Computed values

When Hf on In's site next to a vacancy of O in InGaZnO4 (P2/m) (with its cations ordered, on the In site with 6 O neighbours at a mean 2.19 Å and the O site with 1 Ga + 3 In neighbours at a mean 2.15 Å, net spin 1 μB at charge +2 and 0 μB at charge +1, in a metastable form at charge +1) is calculated with HSE06 + one-dimensional multiphonon theory (remark: one charge is never the lowest (negative U); the pair isn't bound at some charges; from an extrapolated curve; near or past the s-wave limit, so it only shows fast capture; such values missed their lab check badly, and real capture can be far faster), the electron capture cross section by direct multiphonon emission at 300 K for the defect in charge state +2 is 1.4e-12 cm², the electron capture cross section by direct multiphonon emission at 150 K for the defect in charge state +2 is 1.6e-12 cm², the electron capture cross section by direct multiphonon emission at 450 K for the defect in charge state +2 is 1.2e-12 cm², the nonradiative electron capture coefficient at 300 K, direct multiphonon emission, for a center initially in charge state +2 is 3.3e-05 cm³/s and the E$_σ$ for electron capture near 300 K, initial charge state q = +2 is -0.01 eV.